DFT results

r²SCAN run on Ti4GeC3 MAX phase finished: energy of formation = -0.96 eV/atom
r²SCAN+U run on CeLuPaO6 (space group Imm2) finished: energy of formation = -3.97 eV/atom